tetragonal PtSO$_{4}$ in I-4, No. 82 was studied in optB86b-vdW, where its electron effective mass equals 3.65 mₑ. orthorhombic ordered K$_{2}$Si$_{0.5}$Ge$_{0.5}$P$_{2}$ in I222, No. 23 was studied in r2SCAN, where its electron effective mass equals 1.01 mₑ. Within HSE06, ZnCd3STe3 in Cm is found to have an electron effective mass of 0.12 mₑ. Sn2Ge3Se2Te3 in Cm was studied in r2SCAN, where its electron effective mass equals 0.17 mₑ.